Computed values

Q: What does r2SCAN+rVV10 shifted to the HSE06 gap give for Tl2PaSb2S6 (space group C2/m)?
A: The calculated absorption threshold measured from the band-gap energy is 0.17 eV, the E_onset (direct absorption, α = 10/μm) is 3.44 eV, the optical absorption coefficient for vertical transitions at a wavelength of 589 nm is 2.8 per μm and the ideal solar conversion efficiency of a 0.5 micron thick PV cell without phonon-assisted absorption is 20.0 %.

Q: What does r2SCAN shifted to the HSE06 gap give for Ag5AsO4Se (space group P4/nmm, No. 129)?
A: The calculated absorption threshold measured from the band-gap energy is 0.38 eV, the E_onset (direct absorption, α = 10/μm) is 2.85 eV, the optical absorption coefficient for vertical transitions at a wavelength of 589 nm is 4.1 per μm and the ideal solar conversion efficiency of a 0.5 micron thick PV cell without phonon-assisted absorption is 21.3 %.

Task: estimate the r2SCAN+U shifted to the HSE06 gap result for CrBaCsO4 (space group P2_1/m, No. 11).
Answer: calculated absorption threshold measured from the band-gap energy 0.34 eV, E_onset (direct absorption, α = 10/μm) 5.11 eV, optical absorption coefficient for vertical transitions at a wavelength of 589 nm 0.00 per μm and ideal solar conversion efficiency of a 0.5 micron thick PV cell without phonon-assisted absorption 3.8 %

Q: What does r2SCAN+rVV10 shifted to the HSE06 gap give for NpLi2Cs2Te4 (space group C2/m, No. 12)?
A: The calculated absorption threshold measured from the band-gap energy is 0.19 eV, the E_onset (direct absorption, α = 10/μm) is 1.93 eV, the optical absorption coefficient for vertical transitions at a wavelength of 589 nm is 12 per μm and the ideal solar conversion efficiency of a 0.5 micron thick PV cell without phonon-assisted absorption is 27.0 %.

Q: What does r2SCAN shifted to the HSE06 gap + SOC give for Li2Sr3Mg2Bi4 (space group P-3m1)?
A: The calculated absorption threshold measured from the band-gap energy is 0.21 eV, the E_onset (direct absorption, α = 10/μm) is 1.80 eV, the optical absorption coefficient for vertical transitions at a wavelength of 589 nm is 23 per μm and the ideal solar conversion efficiency of a 0.5 micron thick PV cell without phonon-assisted absorption is 14.3 %.

Q: What does r2SCAN+U shifted to the HSE06 gap give for TiTa3O6 (space group R-3)?
A: The calculated absorption threshold measured from the band-gap energy is 0.10 eV, the E_onset (direct absorption, α = 10/μm) is 1.73 eV, the optical absorption coefficient for vertical transitions at a wavelength of 589 nm is 25 per μm and the ideal solar conversion efficiency of a 0.5 micron thick PV cell without phonon-assisted absorption is 30.4 %.

Task: estimate the r2SCAN+U shifted to the HSE06 gap result for Mn4MgO8 (space group R-3m, No. 166).
Answer: calculated absorption threshold measured from the band-gap energy 0.74 eV, E_onset (direct absorption, α = 10/μm) 2.37 eV, optical absorption coefficient for vertical transitions at a wavelength of 589 nm 0.73 per μm and ideal solar conversion efficiency of a 0.5 micron thick PV cell without phonon-assisted absorption 14.8 %

Q: What does r2SCAN shifted to the HSE06 gap give for HfPuO3 (space group Pnma, No. 62)?
A: The calculated absorption threshold measured from the band-gap energy is 0.06 eV, the E_onset (direct absorption, α = 10/μm) is 1.58 eV, the optical absorption coefficient for vertical transitions at a wavelength of 589 nm is 27 per μm and the ideal solar conversion efficiency of a 0.5 micron thick PV cell without phonon-assisted absorption is 31.4 %.

Task: estimate the r2SCAN+rVV10 shifted to the HSE06 gap result for TaI2Br2 (space group Immm, No. 71).
Answer: calculated absorption threshold measured from the band-gap energy 0.58 eV, E_onset (direct absorption, α = 10/μm) 2.66 eV, optical absorption coefficient for vertical transitions at a wavelength of 589 nm 0.32 per μm and ideal solar conversion efficiency of a 0.5 micron thick PV cell without phonon-assisted absorption 15.6 %

Q: What does r2SCAN+rVV10 shifted to the HSE06 gap give for SmPrBr5 (space group P2_1/m, No. 11) (remark: 4f levels left out)?
A: The calculated absorption threshold measured from the band-gap energy is 0.20 eV, the E_onset (direct absorption, α = 10/μm) is 1.88 eV, the optical absorption coefficient for vertical transitions at a wavelength of 589 nm is 13 per μm and the ideal solar conversion efficiency of a 0.5 micron thick PV cell without phonon-assisted absorption is 23.6 %.

Q: What does r2SCAN+rVV10 shifted to the HSE06 gap give for Ce2CaCs2S6 (space group C2/m, No. 12)?
A: The calculated absorption threshold measured from the band-gap energy is 0.20 eV, the E_onset (direct absorption, α = 10/μm) is 2.75 eV, the optical absorption coefficient for vertical transitions at a wavelength of 589 nm is 0.00 per μm and the ideal solar conversion efficiency of a 0.5 micron thick PV cell without phonon-assisted absorption is 8.9 %.

Q: What does r2SCAN+rVV10 shifted to the HSE06 gap give for C24H24I2S2Si2 (space group P-1, No. 2)?
A: The calculated absorption threshold measured from the band-gap energy is 0.19 eV, the E_onset (direct absorption, α = 10/μm) is 1.98 eV and the ideal solar conversion efficiency of a 0.5 micron thick PV cell without phonon-assisted absorption is 10.2 %.